First-principles data

Q: What does r²SCAN-D4/SMD//B3LYP-D4 with 12 explicit outer waters give for aqueous complex formation ([VO(H₂O)₅]^2+ + C₆H₄O₂^2- = [VO(C₆H₄O₂)(H₂O)₃] + 2 H₂O) (ligand, in any protonation state: catecholate) (remark: the same calculation in ωB97M-V/SMD missed its lab check; the method's mean absolute error on like measurements is 2.9 log units; a structure keeps a stray imaginary mode)?
A: The log stability constant (log₁₀ K) at 25 °C is 22.0.

Q: What does ωB97M-V/C-PCM//B3LYP-D4 with no outer waters give for the aqueous equilibrium [Zn(H2O)6]²⁺ + C6H18N4 ⇌ [Zn(C6H18N4)(H2O)2]²⁺ + 4 H2O (ligand, in any protonation state: triethylenetetramine) (remark: the same calculation in ωB97M-V/SMD missed its lab check)?
A: The log stability constant (log₁₀ K) at 25 °C is 29.3.

Task: estimate the ωB97M-V/SMD//B3LYP-D4 with 12 explicit outer waters result for the aqueous-phase displacement of H₂O from the [Pd(H₂O)₄]²⁺ ion by I⁻ to form [PdI(H₂O)₃]⁺ (remark: this method missed its lab check; the method's mean absolute error on like measurements is 2.5 log units; a structure keeps a stray imaginary mode).
Answer: log stability constant (log₁₀ K) at 25 °C 7.0 and standard Gibbs free energy of reaction at 25 °C -40.1 kJ/mol

Q: What does LC-ωPBE-D3(BJ)/SMD//B3LYP-D4 with no outer waters give for [Ga(H₂O)₆]³⁺(aq) + C₅H₁₀NO₂S⁻(aq) ⇌ [Ga(C₅H₁₀NO₂S)(H₂O)₄]²⁺(aq) + 2 H₂O (ligand, in any protonation state: L-methioninate) (remark: the same calculation in ωB97M-V/SMD missed its lab check; the method's mean absolute error on like measurements is 10.4 log units)?
A: The log stability constant (log₁₀ K) at 25 °C is 23.9.

Task: estimate the PBE0-D3(BJ)/SMD//B3LYP-D4 with 12 explicit outer waters result for the reaction [Ca(H₂O)₈]²⁺ + Br⁻ ⇌ [CaBr(H₂O)₆]⁺ + 2 H₂O in aqueous solution (remark: the same calculation in ωB97M-V/SMD missed its lab check; the method's mean absolute error on like measurements is 3.3 log units; a species may have a lower form).
Answer: log stability constant (log₁₀ K) at 25 °C 0.2

Q: What does PBE0-D3(BJ)/SMD//B3LYP-D4 with 12 explicit outer waters give for the aqueous equilibrium [Ru(C3H4N2)2(H2O)4]³⁺ + C3H4N2 ⇌ [Ru(C3H4N2)3(H2O)3]³⁺ + H2O (ligand, in any protonation state: imidazole) (remark: the same calculation in ωB97M-V/SMD missed its lab check; the method's mean absolute error on like measurements is 3.3 log units)?
A: The log stability constant (log₁₀ K) at 25 °C is 9.9.

Task: estimate the r²SCAN-D4/SMD//B3LYP-D4 with 12 explicit outer waters result for the reaction [Cr(H₂O)₆]³⁺ + I⁻ ⇌ [CrI(H₂O)₅]²⁺ + H₂O in aqueous solution (remark: the same calculation in ωB97M-V/SMD missed its lab check; the method's mean absolute error on like measurements is 2.9 log units).
Answer: log stability constant (log₁₀ K) at 25 °C -4.1

Task: estimate the PBE0-D3(BJ)/SMD//B3LYP-D4 with no outer waters result for the complexation reaction [Ir(H₂O)₆]³⁺ + C₂H₈N₂ = [Ir(C₂H₈N₂)(H₂O)₄]³⁺ + 2 H₂O in water (ligand, in any protonation state: ethylenediamine) (remark: the same calculation in ωB97M-V/SMD missed its lab check; the method's mean absolute error on like measurements is 10.0 log units).
Answer: log stability constant (log₁₀ K) at 25 °C 36.7

Task: estimate the r²SCAN-D4/SMD//B3LYP-D4 with 12 explicit outer waters result for the aqueous equilibrium [Zn(NO3)2(H2O)4] + NO3⁻ ⇌ [Zn(NO3)3(H2O)3]⁻ + H2O (ligand, in any protonation state: nitrate) (remark: the same calculation in ωB97M-V/SMD missed its lab check; the method's mean absolute error on like measurements is 2.9 log units).
Answer: log stability constant (log₁₀ K) at 25 °C -0.8

Task: estimate the r²SCAN-D4/SMD//B3LYP-D4 with no outer waters result for the aqueous-phase conversion of [Mn(H₂O)₆]³⁺ to [Mn(SO₄)(H₂O)₅]⁺ by uptake of SO₄²⁻ and loss of H₂O (ligand, in any protonation state: sulfate) (remark: the same calculation in ωB97M-V/SMD missed its lab check; the method's mean absolute error on like measurements is 10.1 log units).
Answer: log stability constant (log₁₀ K) at 25 °C 26.1

Task: estimate the ωB97M-V/SMD//B3LYP-D4 with no outer waters result for Ag(C₂H₂N₃)(H₂O)(aq) + C₂H₂N₃⁻ = Ag(C₂H₂N₃)₂⁻ + H₂O (ligand, in any protonation state: 1,2,4-triazole) (remark: this method missed its lab check; the method's mean absolute error on like measurements is 9.3 log units).
Answer: log stability constant (log₁₀ K) at 25 °C 9.5 and standard Gibbs free energy of reaction at 25 °C -54.2 kJ/mol

Task: estimate the ωB97M-V/SMD//B3LYP-D4 with 12 explicit outer waters result for aqueous complex formation ([Ge(H₂O)₄]^2+ + C₂O₄^2- = [Ge(C₂O₄)(H₂O)] + 3 H₂O) (ligand, in any protonation state: oxalate) (remark: this method missed its lab check; the method's mean absolute error on like measurements is 2.5 log units).
Answer: log stability constant (log₁₀ K) at 25 °C 11.4 and standard Gibbs free energy of reaction at 25 °C -64.9 kJ/mol

Q: What does ωB97M-V/C-PCM//B3LYP-D4 with no outer waters give for the formation of [HfCl₄(H₂O)₂] from [HfCl₃(H₂O)₄]⁺ and Cl⁻ in aqueous solution with release of 2 H₂O (remark: the same calculation in ωB97M-V/SMD missed its lab check)?
A: The log stability constant (log₁₀ K) at 25 °C is 7.6.

Q: What does ωB97M-V/SMD//B3LYP-D4 with 12 explicit outer waters give for the equilibrium [Ce(H₂O)₈]³⁺ + C₆H₅O₇³⁻ ⇌ [Ce(C₆H₅O₇)(H₂O)₆] + 2 H₂O in aqueous solution (ligand, in any protonation state: citrate) (remark: this method missed its lab check; the method's mean absolute error on like measurements is 2.5 log units)?
A: The log stability constant (log₁₀ K) at 25 °C is 10.8 and the standard Gibbs free energy of reaction at 25 °C is -61.6 kJ/mol.

Q: What does LC-ωPBE-D3(BJ)/SMD//B3LYP-D4 with no outer waters give for the aqueous equilibrium [Sn(CH3N5)(OH)(H2O)2]⁺ + CH2N5⁻ ⇌ [Sn(CH2N5)(CH3N5)(OH)] + 2 H2O (ligand, in any protonation state: 5-aminotetrazolate) (remark: the same calculation in ωB97M-V/SMD missed its lab check; the method's mean absolute error on like measurements is 10.4 log units)?
A: The log stability constant (log₁₀ K) at 25 °C is 7.3.

Task: estimate the DLPNO-CCSD(T)/CBS//B3LYP-D4 plus ωB97M-V/SMD solvation with no outer waters result for the reaction [Sn(NO₃)(H₂O)₃]⁺ + NO₃⁻ ⇌ [Sn(NO₃)₂(H₂O)₂] + H₂O in water (ligand, in any protonation state: nitrate) (remark: the same calculation in ωB97M-V/SMD missed its lab check; the method's mean absolute error on like measurements is 9.5 log units).
Answer: log stability constant (log₁₀ K) at 25 °C 2.3

Q: What does r²SCAN-D4/SMD//B3LYP-D4 with 12 explicit outer waters give for the aqueous equilibrium [V(H2O)6]³⁺ + HPO4²⁻ ⇌ [V(H2PO4)(OH)(H2O)4]⁺ + H2O (ligand, in any protonation state: phosphate) (remark: the same calculation in ωB97M-V/SMD missed its lab check; the method's mean absolute error on like measurements is 2.9 log units)?
A: The log stability constant (log₁₀ K) at 25 °C is 6.3.

Task: estimate the ωB97M-V/C-PCM//B3LYP-D4 with no outer waters result for H₃SiO₄⁻ binding to [Ce(H₃SiO₄)(H₂O)₇]³⁺ in water (giving [Ce(H₃SiO₄)₂(H₂O)₆]²⁺ + H₂O) (ligand, in any protonation state: silicate) (remark: the same calculation in ωB97M-V/SMD missed its lab check).
Answer: log stability constant (log₁₀ K) at 25 °C 31.3

Q: What does r²SCAN-D4/SMD//B3LYP-D4 with 12 explicit outer waters give for aqueous complex formation ([Zn(H₂O)₆]^2+ + C₇H₃NO₄^2- = [Zn(C₇H₃NO₄)(H₂O)₃] + 3 H₂O) (ligand, in any protonation state: dipicolinate) (remark: the same calculation in ωB97M-V/SMD missed its lab check; the method's mean absolute error on like measurements is 2.9 log units; a structure keeps a stray imaginary mode)?
A: The log stability constant (log₁₀ K) at 25 °C is 12.6.

Task: estimate the PBE0-D3(BJ)/SMD//B3LYP-D4 with no outer waters result for the aqueous equilibrium [Pd(CH3N5)(OH)(H2O)2]⁺ + CH2N5⁻ ⇌ [Pd(CH2N5)(CH3N5)(OH)(H2O)] + H2O (ligand, in any protonation state: 5-aminotetrazolate) (remark: the same calculation in ωB97M-V/SMD missed its lab check; the method's mean absolute error on like measurements is 10.0 log units).
Answer: log stability constant (log₁₀ K) at 25 °C 13.0

Q: What does PBE0-D3(BJ)/SMD//B3LYP-D4 with no outer waters give for the aqueous-phase displacement of H₂O from the [RuBr(H₂O)₅]²⁺ ion by Br⁻ to form [RuBr₂(H₂O)₄]⁺ (remark: the same calculation in ωB97M-V/SMD missed its lab check; the method's mean absolute error on like measurements is 10.0 log units)?
A: The log stability constant (log₁₀ K) at 25 °C is 12.1.

Task: estimate the LC-ωPBE-D3(BJ)/SMD//B3LYP-D4 with no outer waters result for the reaction [Ir(H₂O)₆]³⁺ + C₂H₃N₃ ⇌ [Ir(C₂H₃N₃)(H₂O)₅]³⁺ + H₂O in aqueous solution (ligand, in any protonation state: 1,2,4-triazole) (remark: the same calculation in ωB97M-V/SMD missed its lab check; the method's mean absolute error on like measurements is 10.4 log units).
Answer: log stability constant (log₁₀ K) at 25 °C 12.6

Q: What does ωB97M-V/SMD//B3LYP-D4 with no outer waters give for the aqueous equilibrium [Co(SO4)(H2O)5]⁺ + SO4²⁻ ⇌ [Co(SO4)2(H2O)4]⁻ + H2O (ligand, in any protonation state: sulfate) (remark: this method missed its lab check; the method's mean absolute error on like measurements is 9.3 log units)?
A: The log stability constant (log₁₀ K) at 25 °C is 15.3 and the standard Gibbs free energy of reaction at 25 °C is -87.1 kJ/mol.

Task: estimate the r²SCAN-D4/SMD//B3LYP-D4 with no outer waters result for the aqueous equilibrium [Y(H2PO4)(H2O)7]²⁺ + H2PO4⁻ ⇌ [Y(H2PO4)2(H2O)6]⁺ + H2O (ligand, in any protonation state: phosphate) (remark: the same calculation in ωB97M-V/SMD missed its lab check; the method's mean absolute error on like measurements is 10.1 log units).
Answer: log stability constant (log₁₀ K) at 25 °C 9.3

Q: What does r²SCAN-D4/SMD//B3LYP-D4 with no outer waters give for the aqueous complexation of [Cu(H₂O)₆]²⁺ by C₁₀H₈N₂ yielding [Cu(C₁₀H₈N₂)(H₂O)₄]²⁺ + 2 H₂O (ligand, in any protonation state: 2,2′-bipyridine) (remark: the same calculation in ωB97M-V/SMD missed its lab check; the method's mean absolute error on like measurements is 10.1 log units)?
A: The log stability constant (log₁₀ K) at 25 °C is 17.8.

Task: estimate the ωB97M-V/C-PCM//B3LYP-D4 with no outer waters result for the complexation equilibrium [Cu(H₂O)₄]⁺ + C₆H₈N₃O₂⁻ ⇄ [Cu(C₆H₈N₃O₂)(H₂O)] + 3 H₂O in water (ligand, in any protonation state: L-histidinate) (remark: the same calculation in ωB97M-V/SMD missed its lab check).
Answer: log stability constant (log₁₀ K) at 25 °C 14.9

Task: estimate the LC-ωPBE-D3(BJ)/SMD//B3LYP-D4 with no outer waters result for the ligand exchange [Au(C₃H₄N₂)(H₂O)]⁺ + C₃H₄N₂ → [Au(C₃H₄N₂)₂]⁺ + H₂O in water (ligand, in any protonation state: pyrazole) (remark: the same calculation in ωB97M-V/SMD missed its lab check; the method's mean absolute error on like measurements is 10.4 log units).
Answer: log stability constant (log₁₀ K) at 25 °C 10.0

Task: estimate the ωB97M-V/SMD//B3LYP-D4 with 12 explicit outer waters result for the complexation reaction [In(H₂O)₆]³⁺ + C₆H₁₈N₄ = [In(C₆H₁₈N₄)(H₂O)₂]³⁺ + 4 H₂O in water (ligand, in any protonation state: triethylenetetramine) (remark: this method missed its lab check; the method's mean absolute error on like measurements is 2.5 log units).
Answer: log stability constant (log₁₀ K) at 25 °C 21.7 and standard Gibbs free energy of reaction at 25 °C -124.0 kJ/mol